Si32P4O74 supercell representing PSG with Si/P = 8, reaction P=O + H2 → P(H)-OH of one molecule with one P=O bond, at one 1.45 Å bond picked for a low transition state, with the attacked P bonded to 4 O, and the double bond's O to 1 P, with the molecule beside it, before it reacts by r²SCAN+rVV10 (remark: the glass is a bond-switching model) -> Bader charge of the attacked P 3.79 e, Bader charge of the double bond's O -1.47 e, Bader charge of the molecule's attacking H -0.09 e, Bader charge of the transferred H 0.10 e
HfZrO4 (Pc), C on O's site next to interstitial H, on the O site with 1 Hf + 2 Zr neighbours at a mean 2.11 Å, net spin 0 μB at charge +1 and 1 μB at charge 0 by HSE06 (remark: a lower electronic state was found; one charge is never the lowest (negative U); such values missed their lab check) -> relaxation energy (charge +1, from the geometry of charge 0) 2.58 eV
cubic AlN (F-43m, No. 216), Sc_Al at the (111) intrinsic stacking fault, 0 charge state, referenced to the corresponding site in the bulk by PBEsol on rescaled r²SCAN geometries (VASP) (remark: not checked against measurements) -> site energy (0.3 Å from the fault's middle towards the cation face, in hexagonal stacking) -0.050 eV, site energy (2.2 Å from the fault's middle towards the anion face, in hexagonal stacking) 0.017 eV, site energy (2.8 Å from the fault's middle towards the cation face, in cubic stacking) -0.083 eV
SiO2 (amorphous, surface OH: 4.1 nm⁻²), band of the Si-O stretch of OH bonded to Si (one mode per cell) at the reacting site after the step O-H* + (O)2Hf(NEtMe)2* → (O)3Hf(NEtMe)* + HNEtMe (earlier: Hf(NEtMe)4 binds at O-H and loses NEtMe as HNEtMe, then the grafted group loses NEtMe as HNEtMe to another O-H), A_cell = 1.5 nm² by PBEsol (remark: such values missed their lab check in r2SCAN+rVV10; one small patch, and a learned potential made the glass; the product may have lower forms) -> harmonic wavenumber 1016 cm-1
isolated Co adatom on Al(111) whose top layer contains Zn at a fraction of 1/4 by transition-state theory on RPBE with r²SCAN+rVV10's prefactor (remark: not checked against measurements; the search for paths was incomplete; a lower route may have been missed; the adatom is metastable, as it's lower once it enters or rearranges the surface; a saddle lies slightly off the traced path; functionals disagree on its spin; the added element's arrangement is assumed; the prefactor is assumed, and may be tenfold off; only a scale, as the barrier is under 3 kT) -> rate per path of exchange with a surface atom (400 °C) 2.3e+11 s⁻¹
HfO2 (amorphous) contacted on both sides by Ti3AlC(001), Al atom (bonded to 1 O at 1.84 Å and 8 Ti at 2.67 to 3.21 Å; bonded to the added O; 4.1 Å into the electrode from the electrode's outer plane) at interstitial O (4.0 Å into the electrode from the electrode's outer plane) in a stack by PBEsol ΔSCF on r²SCAN geometries (remark: atoms' shifts narrowly missed their lab check; one small model of the interface; the stack's own moments are left out; the frozen core made Al's shifts 12% off in test molecules) -> core-level Al 2p binding-energy shift (relative to the mean line inside the electrode without the defect) 0.44 eV, initial-state part of the Al 2p shift (relative to the mean line inside the electrode without the defect) 0.33 eV, final-state (screening) part of the Al 2p shift (relative to the mean line inside the electrode without the defect) 0.11 eV
OH-terminated monoclinic HfO2(001) (7.6 bridging OH nm⁻²), band of the bend of OH bonded to two Hf (mixed with the antisymmetric Hf-O stretch of OH bonded to two Hf; the 5th highest in wavenumber of 5 such; one mode per cell) at the reacting site before the step O-H* + HfCl4 → O-HfCl3* + HCl, A_cell = 1.1 nm² by rev-vdW-DF2 (remark: not checked against measurements; less sure, as it couples to atoms that were held) -> infrared intensity (per cell, field normal to the surface) 0.1 km/mol
solution-phase equilibrium [Ru(C2O4)2(H2O)2]⁻ ⇄ [Ru(C2O4)2(OH)(H2O)]²⁻ + H⁺ (solvent: water), ligand, in any protonation state: oxalate by ωB97M-V/SMD//B3LYP-D4 with no outer waters and a literature proton hydration energy (remark: this method missed its lab check; the method's mean absolute error on like measurements is 4.1 log units) -> pKa at 25 °C 3.3, standard Gibbs energy of reaction at 25 °C 18.6 kJ/mol
zinc-blende ZnS (F-43m), P on S's site, net spin 1 μB at charge 0 and 0 μB at charge -1 by HISS (remark: the carrier changes its orbital on the way; from an extrapolated curve; such barriers missed their lab check, and real ones can be far lower) -> classical capture barrier from the configuration-coordinate curves (hole capture at charge -1) 0.23 eV
bare W(110), surface W atom (bonded to 10 W, and to N of the adsorbate; 0.2 Å above the adsorbate-free surface's top heavy atom; one of 3 alike) beside intact adsorbed Hf(NEtMe)4, coverage 0.67 per nm² by r²SCAN on r²SCAN+rVV10 geometries -> Bader charge of W (ground state) 0.14 e, Bader charge of W (with the core hole, counting its charge) -0.46 e, range of the initial-state W 4f7/2 shifts over the like atoms (highest less lowest) 0.15 eV
an adlayer of Al(CH3) on Al-terminated D023-ZrAl3(110), 1.47 nm² cell by rev-vdW-DF2 (remark: not checked against measurements) -> mean formation energy per adsorbate (10.9 per nm², against Al(s), CH4(g) and H2(g)) 0.51 eV
an O vacancy near the interface of orthorhombic HfO2(100) on amorphous Al2O3, 5.1 Å into the amorphous Al2O3 from interface 2, at a site bonded to 3 Al by HSE06 (remark: one site in one model; shallow levels aren't counted; a lower structure may be missing) -> stable charge with the Fermi level at the VBM of orthorhombic HfO2 2 e, stable charge with the Fermi level at the CBM of orthorhombic HfO2 0.00 e
uncovered (0001) face of ruthenium, gain peak (mostly the antisymmetric deformation of CH3 bonded to C) in the infrared difference spectrum (after less before, reacting groups only, field normal to the surface, 20 cm-1 line width) of the step AlMe2(OiPr) → AlMe(OiPr)* + Me*, A_cell = 1.0 nm² by r²SCAN+rVV10 (remark: such values missed their lab check in r2SCAN+rVV10; the product may have lower forms) -> harmonic wavenumber 1468 cm-1
bare β-Si3N4(10-10), N atom (bonded to 2 C and Si, and to Si of the surface) of intact adsorbed SiMe3(NMe2), coverage 0.76 per nm² by r²SCAN ΔSCF on r²SCAN+rVV10 geometries (remark: not checked against measurements; a bond of the surface opens) -> core-level N 1s binding-energy shift (relative to N bonded to 2 C and Si in gaseous SiMe3(NMe2)) 2.79 eV, initial-state part of the N 1s shift (relative to N bonded to 2 C and Si in gaseous SiMe3(NMe2)) 4.17 eV, final-state (screening) part of the N 1s shift (relative to N bonded to 2 C and Si in gaseous SiMe3(NMe2)) -1.38 eV
H-passivated Ge(111) surface with one H bonded to each top-layer Ge, band of the bend of GeH bonded to three Ge (8 modes per cell) at the reacting site after the step Ge-H* + Hf(NMe2)4 → Ge-Hf(NMe2)3* + HNMe2, A_cell = 1.2 nm² by PBEsol (remark: not checked against measurements; the product may have lower forms) -> infrared intensity (per cell, field normal to the surface) 0.1 km/mol
gas-phase dissociative electron attachment e⁻ + MnCp(CO)2(CNMe) → MnCp(CO)2 + CNMe⁻ (as loosely held pieces), CNMe: methyl isocyanide by r²SCAN-D4//ωB97X-D3(BJ) (remark: not checked against measurements; the double hybrid and the other functionals disagree; a ground state's spin is unsure) -> thermochemical threshold energy at 0 K 2.44 eV